First-principles data

## gas-phase dissociation BCl2(NHtBu) → BCl2 + NHtBu
CCSD(T)//ωB97X-D3(BJ) results
remark: not checked against measurements
ΔE_diss(0 K): 5.57 eV

## the gas-phase dissociation Pt(CO)2(py) → Pt(CO)2 + pyridine, py: pyridine
r2SCAN-D4//ωB97X-D3(BJ) results
remark: not checked against measurements
ΔE_diss(0 K): 0.78 eV

## reaction HfCl3(NSi2H6)(g) → HfCl3(g) + NSi2H6(g)
CCSD(T)//ωB97X-D3(BJ) results
remark: not checked against measurements
ΔE_diss(0 K): 5.08 eV

## gas-phase dissociation GaCl3(NCMe) → GaCl3 + MeCN, NCMe: acetonitrile
CCSD(T)//ωB97X-D3(BJ) results
remark: not checked against measurements
ΔE_diss(0 K): 0.93 eV

## gas-phase dissociation AlMe2(NC4H8) → AlMe(NC4H8) + CH3, ligand: pyrrolidino
ωB97M-V//ωB97X-D3(BJ) results
remark: not checked against measurements
ΔE_diss(0 K): 3.70 eV

## gas-phase dissociation InCpMe2 → InMe2 + Cp
CCSD(T)//ωB97X-D3(BJ) results
remark: not checked against measurements
ΔE_diss(0 K): 2.66 eV

## gas-phase dissociation Sc(NMe2)2(OH) → Sc(NMe2)(OH) + NMe2
B2GP-PLYP-D3(BJ)//ωB97X-D3(BJ) results
remark: not checked against measurements
ΔE_diss(0 K): 3.78 eV

## gas-phase dissociation As(NHMe)3 → As(NHMe)2 + NHMe
PBE0-D3(BJ)//ωB97X-D3(BJ) results
remark: not checked against measurements
ΔE_diss(0 K): 2.63 eV

## gas-phase dissociation P(SiMe3)Cl2 → PCl2 + SiMe3
B2GP-PLYP-D3(BJ)//ωB97X-D3(BJ) results
remark: not checked against measurements
ΔE_diss(0 K): 2.90 eV

## gas-phase dissociation WCl5(OtBu) → WCl4(OtBu) + Cl
r2SCAN-D4//ωB97X-D3(BJ) results
remark: not checked against measurements
ΔE_diss(0 K): 2.65 eV

## the gas-phase dissociation LaCl3(thf) → LaCl3 + THF, thf: tetrahydrofuran
PBE0-D3(BJ)//ωB97X-D3(BJ) results
remark: not checked against measurements
ΔE_diss(0 K): 1.32 eV

## gas-phase dissociation Mg(EtCp)F → Mg(EtCp) + F
CCSD(T)//ωB97X-D3(BJ) results
remark: not checked against measurements
ΔE_diss(0 K): 6.13 eV

## gas-phase dissociation Zr(vinyl)(NMe2)3 → Zr(vinyl)(NMe2)2 + NMe2
ωB97M-V//ωB97X-D3(BJ) results
remark: not checked against measurements
ΔE_diss(0 K): 3.78 eV

## gas-phase dissociation Cu(nacnac)(SMe2) → Cu(nacnac) + Me2S, nacnac: N,N'-dimethyl-2,4-pentanediiminato
B2GP-PLYP-D3(BJ)//ωB97X-D3(BJ) results
remark: not checked against measurements
ΔE_diss(0 K): 1.03 eV

## gas-phase dissociation VCl3(NHtBu) → VCl2(NHtBu) + Cl
PBE0-D3(BJ)//ωB97X-D3(BJ) results
remark: not checked against measurements
ΔE_diss(0 K): 3.33 eV

## gas-phase dissociation AlMe2(CH2tBu) → AlMe2 + CH2tBu
CCSD(T)//ωB97X-D3(BJ) results
remark: not checked against measurements
ΔE_diss(0 K): 3.42 eV

## gas-phase dissociation P(NH2)(NHtBu)2 → P(NHtBu)2 + NH2
ωB97M-V//ωB97X-D3(BJ) results
remark: not checked against measurements
ΔE_diss(0 K): 3.47 eV

## the gas-phase dissociation VCl3(NiPr2) → VCl3 + NiPr2
PBE0-D3(BJ)//ωB97X-D3(BJ) results
remark: not checked against measurements
ΔE_diss(0 K): 2.75 eV

## gas-phase dissociation ZnHPh → ZnH + Ph
CCSD(T)//ωB97X-D3(BJ) results
remark: not checked against measurements
ΔE_diss(0 K): 3.76 eV

## gas-phase dissociation AsMe2(OiPr) → AsMe(OiPr) + CH3
B2GP-PLYP-D3(BJ)//ωB97X-D3(BJ) results
remark: not checked against measurements
ΔE_diss(0 K): 2.60 eV

## gas-phase dissociation CrCpF → CrF + Cp
ωB97M-V//ωB97X-D3(BJ) results
remark: not checked against measurements
ΔE_diss(0 K): 3.21 eV

## gas-phase dissociation In(OH)(Me-amd)2 → In(Me-amd)2 + OH, Me-amd: N,N'-dimethylacetamidinato
PBE0-D3(BJ)//ωB97X-D3(BJ) results
remark: not checked against measurements
ΔE_diss(0 K): 3.78 eV

## Cl atom loss from gaseous PtCl2(CO)2 to form PtCl(CO)2
CCSD(T)//ωB97X-D3(BJ) results
remark: not checked against measurements
ΔE_diss(0 K): 3.36 eV

## the gas-phase dissociation LaPhCl2 → LaCl2 + Ph
CCSD(T)//ωB97X-D3(BJ) results
remark: not checked against measurements
ΔE_diss(0 K): 3.45 eV

## the gas-phase dissociation CoCp(CO)(SMe2) → Co(CO)(SMe2) + Cp
PBE0-D3(BJ)//ωB97X-D3(BJ) results
remark: not checked against measurements; the double hybrid and the other functionals disagree; a ground state's spin is unsure
ΔE_diss(0 K): 3.03 eV

## the gas-phase dissociation NbF4(OiPr) → NbF4 + OiPr
ωB97M-V//ωB97X-D3(BJ) results
remark: not checked against measurements
ΔE_diss(0 K): 3.95 eV

## gas-phase dissociation NbCl4(OtBu) → NbCl3(OtBu) + Cl
r2SCAN-D4//ωB97X-D3(BJ) results
remark: not checked against measurements
ΔE_diss(0 K): 3.43 eV

## gas-phase dissociation Cr(CO)5(NCMe) → Cr(CO)5 + MeCN, NCMe: acetonitrile
ωB97M-V//ωB97X-D3(BJ) results
remark: not checked against measurements
ΔE_diss(0 K): 1.21 eV

## gas-phase dissociation Y(NH2)(OEt)2 → Y(OEt)2 + NH2
ωB97M-V//ωB97X-D3(BJ) results
remark: not checked against measurements
ΔE_diss(0 K): 4.10 eV

## gas-phase dissociation CoCp(py) → Co(py) + Cp, py: pyridine
PBE0-D3(BJ)//ωB97X-D3(BJ) results
remark: not checked against measurements
ΔE_diss(0 K): 3.53 eV

## gas-phase dissociation GeCl2(OEt) → GeCl(OEt) + Cl
CCSD(T)//ωB97X-D3(BJ) results
remark: not checked against measurements
ΔE_diss(0 K): 1.78 eV

## the gas-phase dissociation Fe(C2Me2)(CO)4 → Fe(C2Me2)(CO)3 + CO, C2Me2: 2-butyne
B2GP-PLYP-D3(BJ)//ωB97X-D3(BJ) results
remark: not checked against measurements
ΔE_diss(0 K): 1.20 eV